Computed values

| Formula | System | Theory | Remark | Result |
|---|---|---|---|---|
| Si3N4/GaN (polar faces) | N atom (bonded to 4 Ga at 1.94 to 1.99 Å; 3.1 Å from the defect's centre; 6.0 Å into the GaN from the interface at the N face (000-1) of GaN) at an N vacancy (charge 0; spin moment 1 μB; 6.0 Å into the GaN from the interface at the N face (000-1) of GaN) in a stack | PBEsol ΔSCF on HSE06 geometries | atoms' shifts narrowly missed their lab check; one small model of the interface | initial-state N 1s binding energy shift relative to the same atom in the defect-free structure 0.13 eV; screening part of the defect-induced N 1s core-level shift (same atom, with vs. without the defect) -0.14 eV |
| Ge(100)-(2×1), with one H on each dimer atom | N atom (in C8H24N4Ta; bonded to 2 C and Ta; N-C 1.45 Å, N-Ta 1.95 Å) of the adsorbed product of the step Ge-H* + Ta(NMe2)5 → Ge-Ta(NMe2)4* + HNMe2, coverage 0.78 per nm² | r2SCAN ΔSCF on r2SCAN+rVV10 geometries | not checked against measurements; the product may have lower forms | initial state contribution to the N 1s XPS shift relative to N bonded to 2 C and Ta in Ta(NMe2)5 vapour, mean of 5 such atoms 2.18 eV |
| TiN(111), with a full layer of NH in the places of the next N | N atom (in C7H13N2Ti; bonded to 2 C and Ti; accepting an H bond from N) of the adsorbed product of the step N-Ti(C5H5)(NMe2)2* + NH3 → N-Ti(C5H5)(NH2)(NMe2)* + HNMe2 (earlier: TiCp(NMe2)3 binds at N-H and loses NMe2 as HNMe2), coverage 1.08 per nm² | r2SCAN ΔSCF on r2SCAN+rVV10 geometries | its lab check passed, but had no case like this; an idealized termination; the product may have lower forms | initial-state contribution to the substrate-referenced nitrogen 1s binding-energy shift 0.01 eV |